According to r²SCAN, CsPt2In (C2/c) has a calculated band gap of 0.0 eV.
According to r²SCAN, CrTiN(001) surface (P4/nmm, no. 129) has a surface energy of 1.6 J/m2.
At the r²SCAN level, the (11-1) surface of V12Cu3Ga4AlN4 (P1) shows a surface energy of 2.6 J/m2.
At the r²SCAN+U level, BaNi2TiO6 (Cm, no. 8) (remark: the magnetic order is undecided) shows a magnetisation of 0.00 T and a lead of parallel spins over the best other order of -47 meV per magnetic atom.
At the r²SCAN+rVV10 level, InGaSb4 (Pm, no. 6) shows a net moment of 0.0 μB/atom.
According to r²SCAN, Nb4Tc2O17 (P321, no. 150) has a net moment of 0.0 μB/atom.
At the r²SCAN level, Sr4Tc5O15 (R-3m) shows a shear modulus of 93 GPa and a Young's modulus of 241 GPa.
According to r²SCAN, Mo6AgC (P4mm, no. 99) has a density of 9.90 g/cm³, an energy above competing phases of 110 meV/atom, a cohesive energy of 5.47 eV/atom and a states at Fermi level of 0.54 per eV per atom.
At the r²SCAN+rVV10 level, NaHgIn3Sb4 (P-43m, no. 215) shows a volume of 32 Å³/atom.
At the r²SCAN+rVV10 level, Bi2FeMoO7(001) surface (Cc, no. 9) (remark: may be polar) shows a surface energy of 0.8 J/m2.
At the r²SCAN+rVV10 level, BiRuO4 (P2_1, no. 4) shows a volume of 12 Å³/atom.
According to r²SCAN, ZnGaN2 (P3m1, no. 156) (spin-paired calculation) has a volume of 12 Å³/atom.